Simulation summary

At the DD-PBE0 on HSE06 geometries level, the point defect Au_Zr in monoclinic zirconium(IV) oxide [P2_1/c] (defect charge 0, electron spin 1/2, point symmetry ~C1) (remark: this charge is never the stable one) shows a net spin on all the Au atoms of 0.01 electrons, a net spin on all the O atoms of 1.02 electrons and a net spin on all the Zr atoms of -0.03 electrons. According to PBEsol on HSE06 geometries, Fe_i-Au_Si in elemental silicon (Si) (q = 0, S = 3/2, approximate Cs symmetry) (remark: another electronic state than HSE06's; not a gapped ground state in this method) has a net spin on all the Au atoms of 0.05 electrons, a net spin on all the Fe atoms of 2.05 electrons and a net spin on all the Si atoms of 0.90 electrons.